| formula | space group | case | functional | remark | result |
|---|---|---|---|---|---|
| monoclinic IrSnTe₄ | C2/m, no. 12 | +3% [001] uniaxial strain | LDA | - | electronic density of states near the Fermi level (within about 0.2 eV) 0.429 states/eV per atom; E(ε) − E(0) 6.464 meV/atom; tension-positive uniaxial stress 2.482 GPa |
| CuYIn | P63/mmc | - | LDA | - | electronic density of states near the Fermi level (within about 0.2 eV) 0.646 states/eV per atom |
| NiAs-type AlP | P63/mmc | - | r²SCAN | - | electronic density of states near the Fermi level (within about 0.2 eV) 0.126 states/eV per atom |
| rhombohedral Mo₂V₃ | R3̄m, no. 166 | under an applied pressure of 6 GPa | AM05 | - | electronic density of states near the Fermi level (within about 0.2 eV) 0.830 states/eV per atom |
| rhombohedral As₄BIn₄Sb | R3m, no. 160 | - | r2SCAN+D4 | - | electronic density of states near the Fermi level (within about 0.2 eV) 0.067 states/eV per atom |
| orthorhombic AlBNP | Pmm2, no. 25 | - | optB86b-vdW | - | electronic density of states near the Fermi level (within about 0.2 eV) 0.164 states/eV per atom; mean Fermi velocity ⟨vF⟩ 8.413 10⁵ m/s |
| tetragonal CuSr₂ | I4/mmm, no. 139 | - | r²SCAN | doubtful | electronic density of states near the Fermi level (within about 0.2 eV) 0.892 states/eV per atom; mean Fermi velocity ⟨vF⟩ 4.257 10⁵ m/s |
| tetragonal Ag₂Y | I4/mmm, no. 139 | - | PBEsol | - | electronic density of states near the Fermi level (within about 0.2 eV) 0.404 states/eV per atom; mean Fermi velocity ⟨vF⟩ 5.803 10⁵ m/s; direction-averaged ωp 4.565 eV; in-plane Drude plasma frequency 4.766 eV; Drude ħω_p (c-axis component) 4.135 eV; directionally averaged resistivity–mean free path product 15.82 10⁻¹⁶ Ω m² |
| tetragonal InIrRhZr | I4̄m2, no. 119 | - | WC | - | electronic density of states near the Fermi level (within about 0.2 eV) 0.276 states/eV per atom; mean Fermi velocity ⟨vF⟩ 6.933 10⁵ m/s |
| hexagonal AgPdSc | P6₃/mmc, no. 194 | - | r²SCAN | - | electronic density of states near the Fermi level (within about 0.2 eV) 0.625 states/eV per atom; direction-averaged ωp 5.235 eV; in-plane Drude plasma frequency 5.297 eV; Drude ħω_p (c-axis component) 5.110 eV; directionally averaged resistivity–mean free path product 10.99 10⁻¹⁶ Ω m²; resistivity–mean free path product in the basal plane 10.38 10⁻¹⁶ Ω m² |
| tetragonal AlAu₂Zn | P4/mmm, no. 123 | constrained to the MgAu₂Al lattice | rMS-RPBEl | - | electronic density of states near the Fermi level (within about 0.2 eV) 0.242 states/eV per atom; mean Fermi velocity ⟨vF⟩ 12.69 10⁵ m/s |
| orthorhombic Ba₂GaPt₃ | Pmm2, no. 25 | - | r²SCAN | - | electronic density of states near the Fermi level (within about 0.2 eV) 0.473 states/eV per atom; GH 23.19 GPa; VRH-averaged elastic modulus E 62.74 GPa; νH 0.353; vL (polycrystal) 3.220 km/s; transverse sound velocity vt of the polycrystalline aggregate 1.536 km/s |
| tetragonal Al₃Co₄Sn | P4/mmm, no. 123 | - | PBEsol | - | electronic density of states near the Fermi level (within about 0.2 eV) 0.548 states/eV per atom; GH 93.08 GPa; VRH-averaged elastic modulus E 239.1 GPa; elastic stiffness coefficient c11 308.6 GPa; elastic stiffness coefficient c12 109.0 GPa; elastic stiffness coefficient c13 138.7 GPa |
| tetragonal Ir₂NiW | I4/mmm, no. 139 | - | SCAN | - | electronic density of states near the Fermi level (within about 0.2 eV) 0.886 states/eV per atom; mean Fermi velocity ⟨vF⟩ 3.614 10⁵ m/s |
| CsCl-type AlRh | - | +2% [110] uniaxial strain | LDA (VWN) | - | electronic density of states near the Fermi level (within about 0.2 eV) 0.334 states/eV per atom; mean Fermi velocity ⟨vF⟩ 4.995 10⁵ m/s |
| tetragonal As₂La₂Ni | I4/mmm, no. 139 | - | PBEsol | - | electronic density of states near the Fermi level (within about 0.2 eV) 0.333 states/eV per atom; elastic stiffness coefficient c11 121.0 GPa; elastic stiffness coefficient c12 67.38 GPa; elastic stiffness coefficient c13 -0.63 GPa; elastic stiffness coefficient c33 138.0 GPa; elastic stiffness coefficient c44 -14.43 GPa |
| MoZrTa2Si2 | Fmm2 | - | HSE06 | - | electronic density of states near the Fermi level (within about 0.2 eV) 0.439 states/eV per atom |
| cubic Ce₃CrN | Pm3̄m, no. 221 | - | PBEsol | doubtful | electronic density of states near the Fermi level (within about 0.2 eV) 2.380 states/eV per atom; spin polarization near the Fermi level -17.20 % |
| hexagonal NbSe | P6₃/mmc, no. 194 | constrained to the NbS lattice | PBEsol | - | electronic density of states near the Fermi level (within about 0.2 eV) 0.591 states/eV per atom; mean Fermi velocity ⟨vF⟩ 5.667 10⁵ m/s |
| Co2CrSe4 | P-42m | on the lattice of Co2CrS4 | rVV10 | - | electronic density of states near the Fermi level (within about 0.2 eV) 0.832 states/eV per atom; spin polarization near the Fermi level 39.01 %; maximum spin magnetic moment on a single atom 0.695 μB |
| RhPt4Al5 | P4/m | - | TM | doubtful | electronic density of states near the Fermi level (within about 0.2 eV) 0.347 states/eV per atom |
| rhombohedral CGaMo₂ | R3m, no. 160 | - | r²SCAN | - | electronic density of states near the Fermi level (within about 0.2 eV) 0.482 states/eV per atom; mean Fermi velocity ⟨vF⟩ 4.822 10⁵ m/s; direction-averaged ωp 5.070 eV; in-plane Drude plasma frequency 5.753 eV; Drude ħω_p (c-axis component) 3.305 eV; directionally averaged resistivity–mean free path product 11.22 10⁻¹⁶ Ω m² |
| monoclinic In₃La₂Sn | Cm, no. 8 | - | PBEsol | - | electronic density of states near the Fermi level (within about 0.2 eV) 0.633 states/eV per atom; GH 33.08 GPa; VRH-averaged elastic modulus E 83.85 GPa; direction-averaged ωp 2.625 eV; directionally averaged resistivity–mean free path product 29.68 10⁻¹⁶ Ω m²; νH 0.267 |
| cubic RhRu | Pm3̄m, no. 221 | constrained to the RhAl lattice | HSE12 | - | electronic density of states near the Fermi level (within about 0.2 eV) 1.305 states/eV per atom; mean Fermi velocity ⟨vF⟩ 4.665 10⁵ m/s |
| tetragonal Ag₃Al₅ | P4mm, no. 99 | - | HISS | - | electronic density of states near the Fermi level (within about 0.2 eV) 0.233 states/eV per atom |
| orthorhombic PdV | Pmma, no. 51 | - | rev-vdW-DF2 | - | electronic density of states near the Fermi level (within about 0.2 eV) 1.255 states/eV per atom; mean Fermi velocity ⟨vF⟩ 2.719 10⁵ m/s |
| tetragonal Bi₄GaIn₃ | P4̄m2, no. 115 | - | LDA | - | electronic density of states near the Fermi level (within about 0.2 eV) 0.152 states/eV per atom |
| V2Nb2CN3 | P4mm | - | r2SCAN+rVV10 | - | electronic density of states near the Fermi level (within about 0.2 eV) 0.701 states/eV per atom |
| PtCu3Al4 | P4/mmm | - | r2SCAN+rVV10 | - | electronic density of states near the Fermi level (within about 0.2 eV) 0.236 states/eV per atom |
| monoclinic Au₂Mo | C2/c, no. 15 | - | HSE06 | - | electronic density of states near the Fermi level (within about 0.2 eV) 0.541 states/eV per atom |
| Pt4Pb | I4/m | - | TM | - | electronic density of states near the Fermi level (within about 0.2 eV) 0.767 states/eV per atom |
| orthorhombic BaO₆Pt₃ | Cmmm, no. 65 | - | BEEF-vdW | - | electronic density of states near the Fermi level (within about 0.2 eV) 0.275 states/eV per atom |